At the DFT-HSE06 level, C4H10Cl2N6O4Zn [#14] (8 GPa) shows a calculated smallest direct gap of 6.134 eV.